First-principles data

- nickel orthotitanate (space group P4322, no. 95): r2SCAN maximum local magnetic moment 1.58 μ_B, net magnetization 0.00 T, min(E_non-FM) − EFM -20 meV per magnetic atom
- ordered Mg0.5Zn0.5FeTiP3O12 (space group R3, no. 146): r2SCAN+U maximum local magnetic moment 4.00 μ_B, net magnetization 0.00 T, min(E_non-FM) − EFM -17 meV per magnetic atom
- TmMn6Ge6 (space group P6/mmm, no. 191): r2SCAN (remark: 4f moments left out) maximum local magnetic moment 2.44 μ_B, net magnetization 0.00 T, magnitude of the spin polarization at the Fermi level 0.00 %, min(E_non-FM) − EFM -20 meV per magnetic atom
- BaMn2Sn2 (space group I4/mmm): r2SCAN maximum local magnetic moment 4.15 μ_B, net magnetization 0.00 T, magnitude of the spin polarization at the Fermi level 0.00 %, min(E_non-FM) − EFM -95 meV per magnetic atom
- CoV2Se4 (space group C2/m, no. 12): r2SCAN (remark: the magnetic order is undecided) maximum local magnetic moment 2.27 μ_B, net magnetization 0.00 T, min(E_non-FM) − EFM -11 meV per magnetic atom
- Y15NiGe16O56 (space group Cm, no. 8): r2SCAN (remark: the magnetic order is undecided) maximum local magnetic moment 1.90 μ_B, net magnetization 0.04 T
- Bi2NiO6 (space group P42/mnm, no. 136): r2SCAN+U+rVV10 maximum local magnetic moment 1.68 μ_B, net magnetization 0.00 T, min(E_non-FM) − EFM -13 meV per magnetic atom
- MgVO3 (space group P-1, no. 2): r2SCAN+U maximum local magnetic moment 0.74 μ_B, net magnetization 0.00 T, min(E_non-FM) − EFM -4 meV per magnetic atom
- Ti5Nb2O14 (space group P42/mnm, no. 136): r2SCAN (remark: the magnetic order is undecided) maximum local magnetic moment 0.24 μ_B, net magnetization 0.10 T, min(E_non-FM) − EFM 4 meV per magnetic atom
- CaLaCrMoO6 (space group Pc, no. 7): HSE06 maximum local magnetic moment 2.36 μ_B, net magnetization 0.10 T, min(E_non-FM) − EFM -66 meV per magnetic atom
- Li5Mn2Fe3O10 (space group P-1, no. 2): r2SCAN+U maximum local magnetic moment 3.97 μ_B, net magnetization 0.00 T, min(E_non-FM) − EFM -79 meV per magnetic atom
- GdTaGe (space group P4/nmm): r2SCAN maximum local magnetic moment 7.27 μ_B, net magnetization 1.40 T, magnitude of the spin polarization at the Fermi level 38 %, min(E_non-FM) − EFM 14 meV per magnetic atom
- MnNiP (space group P-62m): r2SCAN+rVV10 maximum local magnetic moment 3.20 μ_B, net magnetization 0.00 T, magnitude of the spin polarization at the Fermi level 0.00 %, min(E_non-FM) − EFM -60 meV per magnetic atom
- SmFeSi (space group P4/nmm, no. 129): r2SCAN (remark: 4f moments left out) maximum local magnetic moment 2.41 μ_B, net magnetization 0.00 T, magnitude of the spin polarization at the Fermi level 0.00 %, min(E_non-FM) − EFM -89 meV per magnetic atom [experiment: saturation moment per atom 0.1 μB (PbFCl type)]
- Sr3Mg8V(PO4)8 (space group P-3, no. 147): PBE0 (remark: the magnetic order is undecided) maximum local magnetic moment 2.36 μ_B, net magnetization 0.05 T
- ThCo2Ni3 (space group Cmmm, no. 65): r2SCAN maximum local magnetic moment 1.68 μ_B, net magnetization 0.48 T, magnitude of the spin polarization at the Fermi level 59 %, min(E_non-FM) − EFM 19 meV per magnetic atom
- CeFeB4 (space group Pbam): r2SCAN maximum local magnetic moment 2.01 μ_B, net magnetization 0.35 T, magnitude of the spin polarization at the Fermi level 43 %, min(E_non-FM) − EFM 8 meV per magnetic atom
- BiZr15O32 (space group P1, no. 1): PBE0 (remark: the magnetic order is undecided) maximum local magnetic moment 0.14 μ_B, net magnetization 0.02 T
- Ba5Sb3 (space group P63/mcm, no. 193): r2SCAN (remark: the magnetic order is undecided) maximum local magnetic moment 0.06 μ_B, net magnetization 0.03 T
- ScFe48Sn15 (space group Fmm2, no. 42): r2SCAN maximum local magnetic moment 2.80 μ_B, net magnetization 1.63 T, magnitude of the spin polarization at the Fermi level 25 %, min(E_non-FM) − EFM 33 meV per magnetic atom
- MgNi7Sn8(BO3)16 (space group R-3, no. 148): r2SCAN+U (remark: the magnetic order is undecided) maximum local magnetic moment 1.74 μ_B, net magnetization 0.03 T, min(E_non-FM) − EFM 0.0 meV per magnetic atom
- Sc2TiCo5B2 (space group P4/mbm, no. 127): r2SCAN maximum local magnetic moment 0.70 μ_B, net magnetization 0.02 T, magnitude of the spin polarization at the Fermi level 1 %
- K3MoCl6 (space group P21/c): r2SCAN+U+rVV10 maximum local magnetic moment 2.17 μ_B, net magnetization 0.00 T, min(E_non-FM) − EFM -1 meV per magnetic atom
- CeCu4Si3 (space group P4/mmm, no. 123): r2SCAN (remark: the magnetic order is undecided) maximum local magnetic moment 0.71 μ_B, net magnetization 0.07 T, magnitude of the spin polarization at the Fermi level 38 %
- LiTi5Sb3 (space group P63/mcm, no. 193): r2SCAN+rVV10 maximum local magnetic moment 0.84 μ_B, net magnetization 0.05 T, magnitude of the spin polarization at the Fermi level 6 %, min(E_non-FM) − EFM -39 meV per magnetic atom
- MgTaIr2 (space group Fm-3m): r2SCAN maximum local magnetic moment 0.45 μ_B, net magnetization 0.18 T, magnitude of the spin polarization at the Fermi level 57 %, min(E_non-FM) − EFM 16 meV per magnetic atom
- ZrCoSi (space group Pnma): r2SCAN (remark: the magnetic order is undecided) maximum local magnetic moment 0.84 μ_B, net magnetization 0.21 T, magnitude of the spin polarization at the Fermi level 15 %, min(E_non-FM) − EFM 1 meV per magnetic atom
- PdGa8Ge3Br32 (space group C2/m, no. 12): HSE06+D3 (remark: the magnetic order is undecided) maximum local magnetic moment 1.20 μ_B, net magnetization 0.02 T
- Cs2PdAg2 (space group R-3m, no. 166): r2SCAN+rVV10 (remark: the magnetic order is undecided) maximum local magnetic moment 0.02 μ_B, net magnetization 0.02 T, magnitude of the spin polarization at the Fermi level 26 %
- Mn2VO5 (space group Pnma, no. 62): r2SCAN+U maximum local magnetic moment 4.17 μ_B, net magnetization 0.47 T, min(E_non-FM) − EFM -6.5 meV per magnetic atom
- Ti2VO5 (space group Cmcm, no. 63): HSE06 maximum local magnetic moment 1.50 μ_B, net magnetization 0.38 T
- NiGeO3 (space group C2/c): r2SCAN+U+rVV10 maximum local magnetic moment 1.71 μ_B, net magnetization 0.00 T, min(E_non-FM) − EFM -4 meV per magnetic atom